Simulation summary

Q: What does r2SCAN meta-GGA give for Lu at the Ca position (Lu_Ca) in calcium tungsten oxide [C2/c, monoclinic] (1 out of 4) (remark: doubtful)?
A: The unit-cell parameter a is 7.310 angstrom, the cell parameter along the b axis is 11.18 angstrom, the cell length c is 5.171 angstrom and the ΔV_atom/V_atom is -2.664 %.

Q: What does r2SCAN meta-GGA give for Sn at the Al position (Sn_Al) in AlGe2InSr [P3m1, trigonal] (1 out of 9)?
A: The unit-cell parameter a is 4.401 angstrom, the cell length c is 7.529 angstrom, the avg. dopant–NN distance (4 neighbors) is 2.797 angstrom and the ΔV_atom/V_atom is 0.938 %.